{"compound": "NY", "space_group": "P6_3/mmc", "system": "started as NiAs type", "method": "PBE", "Voigt–Reuss–Hill shear modulus [GPa]": 86.14, "Hill-averaged Young's modulus [GPa]": 216.0, "ΔE relative to the B1 phase [meV/atom]": 354.5, "isotropic Poisson ratio (VRH)": 0.254, "longitudinal sound velocity v_l (polycrystalline) [km s⁻¹]": 6.791}